We ran HSE06 hybrid DFT on hydrogen interstitial near the heterointerface of an amorphous La2O3 film on amorphous SiO2 (3.5 Å into the amorphous SiO2 from interface 2, bonded to 1 O at charge +1, bonded to 1 Si at charge -1) (remark: one site in one model) and found that its net spin moment (charge state +1) is 0.00 μB, its length of the H atom's shortest bond, to O (charge state +1) is 0.967 Å and its intrinsic atomic orbital (IAO) charge of the H atom (charge state +1) is 0.40 e.